DFT results

Formula; Symmetry; System; Theory; Result
wurtzite AlN; No. 186; Ga_Al–C_N, charge 0, spin 1/2, about C1 symmetry, nucleus: Al with 3 N at 1.87 to 1.92 Å and 1 C at 1.95 Å, 1.95 Å from the atom with the most spin; DD-PBE0 on HSE06 geometries; "²⁷Al nuclear quadrupole coupling constant (NQCC) 4.05 MHz; Voronoi spin population of the atom 0.026 electrons"
corundum (Al2O3); -; Y_Al–La_Al, charge +2, spin 1, about C1 symmetry, nucleus: Al with 5 O at 1.78 to 2.01 Å, 2.28 Å from the atom with the most spin; HSE06 hybrid DFT; "²⁷Al nuclear quadrupole coupling constant (NQCC) 7.61 MHz; EFG asymmetry (Vxx − Vyy)/Vzz 0.88; Voronoi spin population of the atom -0.006 electrons; s-orbital spin population in the atom's PAW sphere -0.002 electrons; p-orbital spin population in the atom's PAW sphere -0.004 electrons; d-orbital spin population in the atom's PAW sphere -0.001 electrons"